Calculated properties

LiMnSb [P4/nmm]; r2SCAN+rVV10; crystal density: 4.73 g/cm3; energy relative to competing phases: 25 meV per atom; cohesive energy of the solid: 3.10 eV per atom
Ag2FeCl4 [I-42m]; r2SCAN+U+rVV10; crystal density: 3.88 g/cm3; energy relative to competing phases: 97 meV per atom
Fe9O10 [P-1]; r2SCAN+U; crystal density: 5.47 g/cm3; energy relative to competing phases: 44 meV per atom
Rb2BeTe2 [Ibam]; r²SCAN; crystal density: 3.97 g/cm3; energy relative to competing phases: -60 meV per atom; cohesive energy of the solid: 2.94 eV per atom
KCr5S8 [C2/m]; r²SCAN; crystal density: 3.55 g/cm3; energy relative to competing phases: -14 meV per atom; cohesive energy of the solid: 4.14 eV per atom
SrLaMnWO6 [I-4]; r2SCAN+U; crystal density: 7.09 g/cm3; energy relative to competing phases: 47 meV per atom
La3Os2O10 [C2/m]; PBE; crystal density: 7.89 g/cm3; energy relative to competing phases: -33 meV per atom; cohesive energy of the solid: 6.37 eV per atom; density of states at the Fermi level: 0.15 per eV per atom
Fe2GaAl [Fm-3m]; PBEsol; crystal density: 7.49 g/cm3; density of states at the Fermi level: 1.00 per eV per atom
LiLuOF2 [Pbcm]; r²SCAN; crystal density: 6.81 g/cm3; cohesive energy of the solid: 5.82 eV per atom
Fe7Co8Sb [Pm-3m]; r²SCAN; crystal density: 8.53 g/cm3; energy relative to competing phases: 59 meV per atom; cohesive energy of the solid: 4.71 eV per atom; density of states at the Fermi level: 0.40 per eV per atom
W2OsB2 [P4/mnc]; r²SCAN; crystal density: 17.21 g/cm3; cohesive energy of the solid: 7.54 eV per atom; density of states at the Fermi level: 0.28 per eV per atom
MnCrTi2O6 [P1]; r2SCAN+U; crystal density: 4.59 g/cm3
Nd3Pt3Bi4 [I-43d]; r²SCAN; crystal density: 11.88 g/cm3; energy relative to competing phases: 78 meV per atom; density of states at the Fermi level: 0.67 per eV per atom
LiAuO2 [Immm]; r2SCAN+rVV10; crystal density: 7.88 g/cm3; energy relative to competing phases: 197 meV per atom; cohesive energy of the solid: 3.63 eV per atom
GeSiO4 [Pc]; r2SCAN+U; crystal density: 3.07 g/cm3
GdRh2Si [R-3m]; r²SCAN; crystal density: 9.74 g/cm3; energy relative to competing phases: 29 meV per atom; cohesive energy of the solid: 5.93 eV per atom; density of states at the Fermi level: 0.44 per eV per atom